trigonal WSSe in P-3m1, trigonal, P-3m1 configuration, 0% heteroatomic pairs by PBE+D3(BJ) -> volume per atom 19 Å^3/atom
monoclinic PdNi3Ge4 in Pm, monoclinic, -2% [100] uniaxial strain by PBEsol -> lattice parameter along the a axis 5.317 Å, lattice constant b 3.515 Å, lattice constant c 5.893 Å, ρ 8.641 g/cc, mean nearest-neighbor separation 2.358 Å, minimum first-shell coordination distance d_min of Ge 2.295 Å
rhombohedral CdHgS2 in R3m, rhombohedral, +1% [11-20] uniaxial strain by Stillinger-Weber (force field) -> volume per atom 25 Å^3/atom
SrHF in F-43m, on the lattice of BaHF by PET-OMat-S (machine-learned potential) (remark: without LO-TO splitting) -> top zone-centre optical mode 582 cm⁻¹
monoclinic SrNb2C2 in P2/m, monoclinic, under biaxial strain of +2% in the (010) plane by SevenNet-l3i5 (machine-learned potential) -> volume per atom 18 Å^3/atom
orthorhombic InPb2VO6 in Amm2, orthorhombic, at the lattice parameters of ScPb2VO6 by LDA -> mean nearest-neighbor separation 1.938 Å, avg. NN distance at the In site (6 neighbors) 2.105 Å
tetragonal TaMoCo6 in P4/mmm, tetragonal, under biaxial strain of +4.5% in the (001) plane by EAM (force field) -> energy difference ΔE with respect to the unstrained lattice 6.472 meV per atom, average in-plane stress (tensile positive) 1.564 GPa
tetragonal calcium titanium trioxide (CaTiO3) in P4mm, tetragonal, at the lattice parameters of SrTiO3 by r2SCAN (remark: doubtful: two programs disagree under PBEsol) -> static dielectric constant ε_0 324 [experiment: unstrained CaTiO3 (Pnma): static permittivity = 167.7 (298 K, at 1 kHz)]